compound & symmetry & case & functional & remark & result \\
\hline
Ir$_3$Ru$_3$V$_2$ & Pm & neutral $\mathrm{Ru_{V}}$ (site 1 of 2), relative to the pure elements, supercell of 32 atoms & hybrid DFT (HSE06) & doubtful: it includes the strain energy of another functional's geometry & formation enthalpy 0.75 eV \\
Ru$_4$Sb$_3$AsS$_4$ & P1 & - & PET-OMAD-S (machine-learned potential) & - & bulk modulus K 138 GPa \\
ZrGe$_2$Si$_3$N$_8$ & Imm2 & $\mathrm{C_{N}}$ (next to 1 Ge and 3 Si), on 1 of 16 sublattice sites & DD-r²SCANH & - & computed maximum bandgap in the neighbourhood of the Fermi energy 1.762 eV; computed E$_{gap}$ (HOMO-LUMO) 0.000 eV; total magnetic moment per cell 1 Bohr magnetons; maximum spin magnetic moment on a single atom 0.332 Bohr magnetons \\
Ni$_3$La$_3$Ge$_2$(001) slab & Cmcm & 7.9 Å thin film & HISS & - & computed bandgap energy 0.00 eV \\
MoAcGeO$_6$ & P312 & neutral $\mathrm{Ge_{i}}$, 27 atoms per supercell & hybrid DFT (HSE06) & doubtful & total magnetic moment per cell 3 Bohr magnetons; maximum spin magnetic moment on a single atom 1.650 Bohr magnetons \\
LaYGeSe & R3m & (11-20) surface, 4.2 Å film & DFT (r2SCAN) & - & EA 2.92 eV \\
CoMoVTi(110) slab & F$\bar{4}$3m & 10.5 Å thin film & hybrid DFT (HSE06) & - & N(E) within ~0.2 eV of E$_F$ 0.503 states/eV per atom \\
Pd$_3$Mo$_2$ & I4/mmm & - & DFT (PBEsol) & - & elastic stiffness constant C$_{33}$ 349.6 GPa; elastic stiffness constant C$_{44}$ 134.7 GPa; Poisson's ratio (Voigt–Reuss–Hill average) 0.308; longitudinal sound velocity v$_l$ (polycrystalline) 5.753 km s⁻¹; speed of sound (shear waves, polycrystal) 3.030 km s⁻¹; θ$_D$ from elastic constants 412.1 K \\
TiAl7 & C2/m & neutral Al vacancy (site 4 of 4), 32-atom cell & optB86b-vdW & - & N(E) within ~0.4 eV of E$_F$ 0.526 states/eV per atom \\
CrCsI$_3$ & Pbcn & $\mathrm{Cl_{I}}$ (site 1 of 2), on 1 of 24 sublattice sites & DFT (r2SCAN) & - & total magnetic moment per cell 32 Bohr magnetons; maximum spin magnetic moment on a single atom 3.838 Bohr magnetons \\
V$_2$Se$_3$ & P2$_1$/m & - & DFT (PBEsol) & - & bulk modulus K 85 GPa \\
SnAgNi$_2$ & - & slab cut parallel to the (100) plane, t$_{film}$ ≈ 9 Å, surface ∥ parent {0001}_hex, Sb replacing the outermost Sn & hybrid DFT (HSE06) & - & computed bandgap energy 0.00 eV \\
Ti2NiAu & P4mm & (110) surface, 8.9 Å film & hybrid DFT (HSE06) & - & computed bandgap energy 0.00 eV \\
PtZrHfSe$_6$ & Cm & - & r²SCAN+rVV10 & - & cell volume per atom 24.1 A^3/atom \\
Cu$_3$LaGe$_2$ & P6$_3$/mmc & $\mathrm{Ga_{Ge}}$, on 1 of 12 sublattice sites & DFT (r2SCAN) & - & N(E) within ~0.4 eV of E$_F$ 0.388 states/eV per atom \\
In4GaPAs4 & Cm & - & PBEsol+D3(BJ) & doubtful: the k-points may have missed a band edge, or a crossing of bands & computed E$_{gap}$ (HOMO-LUMO) 0.043 eV \\
Ru$_2$Ti$_3$ & P4/mmm & - & HSEsol & - & N(E) within ~0.2 eV of E$_F$ 0.390 states/eV per atom \\
SnTeS$_4$ & P2/m & 2D form, 4-layer & HSE06+D3 & - & cleaving energy 0.22 J/m^2 \\
AuBa$_2$N$_2$ & P$\bar{1}$ & neutral $\mathrm{v_{N}}$, relative to the pure elements, supercell of 30 atoms & AM05 & doubtful: it includes the strain energy of another functional's geometry & formation enthalpy 1.06 eV \\
Nb$_3$TaHf$_4$N$_8$ & Pm & - & PBEsol+DMFT & - & highest long-lived on-site d-electron moment in the paramagnetic (PM) phase 0.061 Bohr magnetons; maximum short-time (τ = 0) d-shell moment 1.579 Bohr magnetons \\
PdRu$_6$Nb$_5$ & Immm & - & vdW-DF2 & doubtful: it includes the strain energy of another functional's geometry & formation enthalpy -0.19 eV atom⁻¹ \\
Al$_3$C & R$\bar{3}$m & $\mathrm{Si_{Al}}$ (12-fold site), on 1 of 21 sublattice sites & DFT (r2SCAN) & - & unit cell dimension a 3.049 Å; c-axis lattice parameter 19.74 Å; doped-site bond distance d$_{avg}$, averaged over the 12 nearest neighbours 2.946 Å; volumetric strain based on volume per atom -0.721 % \\
Co$_5$Se$_8$(001) slab & F$\bar{4}$3m & 14.5 Å thin film & DFT (r2SCAN) & - & average nearest-neighbour interatomic distance 2.267 Å; film thickness (nucleus to nucleus) 12.14 Å; smallest interatomic separation 2.212 Å \\
GaAg$_6$Au$_5$ & - & slab cut parallel to the (001) plane, t$_{film}$ ≈ 12 Å, surface ∥ parent {110}_tet, Cd replacing the outermost Ag & HSEsol & doubtful & workfunction 4.34 eV \\